DFT results

Crystal & Case & Functional & Remark & Reactive adsorption energy from the gas (negative if exothermic) [eV] \\
\hline
O$_2$ adsorbed on germanium (100)-(2×1) with one SH and one H on every dimer, the SH groups lined up on the same side of the row & coverage 0.78 per nm², reacted: 2 of its O on 1 Ge, inserted into a surface bond, and in the surface 1 Ge-Ge bond opened & r2SCAN+rVV10 & not checked against measurements; other products may be lower & -1.42 \\
Si$_2$Cl$_6$ adsorbate on an unpassivated Si$_{0.5}$Ge$_{0.5}$(100) substrate, p(2×2) buckled-dimer reconstruction & coverage 0.82 per nm², reacted: split into Si2Cl5 (on Ge) and Cl (on Si), 1 Si-Cl bond opened & r2SCAN+rVV10 & this method missed its lab check; one random arrangement of the alloy; other products may be lower & -2.45 \\
Sn(NMe2)4 adsorbed on Si(100)-(2×1), with one F on each dimer atom & coverage 0.85 per nm², reacted: split into SnC6H18N3F (with F from the surface, unbound) and C2H6N (on Si), 1 Sn-N bond opened & HSE06-D3//r2SCAN+rVV10 & not checked against measurements; other products may be lower & -1.35 \\
H$_2$O$_2$(ads) on clean Ni(111) & coverage 1.20 per nm², reacted: split into 2 × OH (on Ni), 1 O-O bond opened & r2SCAN+rVV10 & this method missed its lab check; other products may be lower & -4.93 \\
otherwise bare TiC(100) slab with adsorbed ethanethiol & coverage 0.82 per nm², reacted: split into C2H5S (on C and Ti) and H (on C), 1 S-H bond opened & r2SCAN+rVV10 & this method missed its lab check; other products may be lower & -1.66 \\
GaMe3 adsorbed on AlN(0001), with three F for every four top Al atoms & coverage 1.00 per nm², reacted: split into GaC2H6 (on Al and F) and CH3 (on Al), 1 Ga-C bond opened & ωB97M-V//r2SCAN+rVV10 & not checked against measurements; the slab has an unscreened polarization field; other products may be lower & -2.79 \\
SiMe4 adsorbed on bare rutile SnO2(110) & coverage 0.78 per nm², reacted: split into SiC3H9 (on O) and CH3O (with O from the surface, unbound), 1 Si-C bond opened & RPBE-D3//r2SCAN+rVV10 & not checked against measurements; electrons probably enter the slab's conduction band, so it's sensitive to the cell and method; depends on the slab's thickness; other products may be lower & -0.81 \\
OH adsorbed on amorphous Ta2O5 with 4.7 OH per nm² & coverage 0.79 per nm², reacted: OH2 (with H from the surface, unbound) & rev-vdW-DF2//r2SCAN+rVV10 & not checked against measurements; one small patch, and a learned potential made the glass; the surface is metastable, as it has a lower form; other products may be lower & -1.52 \\